Calculated properties

Interstitial N in wurtzite AlN (P63mc) (charge +1, spin 1, about Cs symmetry, nucleus: Al with 4 N at 1.87 to 1.90 Å, 4.46 Å from the atom with the most spin, mean of 2 alike) was studied in r2SCAN on HSE06 geometries (remark: the isotropic part lacks core polarization), where its isotropic ²⁷Al hyperfine coupling a equals 3.54 MHz and its axial ²⁷Al hyperfine coupling b (A∥ = a + 2b) equals 0.56 MHz.

Within r2SCAN on HSE06 geometries, a C-on-Al substitution neighboring a H interstitial (C_Al–H_i) in alpha-alumina (charge +1, spin 1/2, about C1 symmetry, nucleus: Al with 6 O at 1.82 to 2.22 Å, 3.23 Å from the atom with the most spin) (remark: this charge is never the stable one; the isotropic part lacks core polarization) is found to have an isotropic ²⁷Al hyperfine coupling a of 13.4 MHz and an axial ²⁷Al hyperfine coupling b (A∥ = a + 2b) of 1.29 MHz.